Computed values

formula & space group & method & cell volume per atom [Å3/atom] \\
\hline
HfCuPb & Pnma & GGA-PBEsol & 19 \\